Formula	Space group	Method	Density of states N(E) averaged over approximately EF ± 0.4 eV [states/eV per atom]
Ti5Ir3	P63/mcm	r²SCAN	1.003